{"compound": "Ho2ReB6", "space_group": "Pbam", "system": "(041) surface, ending in B over 2 B", "method": "r²SCAN", "perpendicular relaxation of the outermost boron atoms away from the slab's central plane [Å]": -0.32}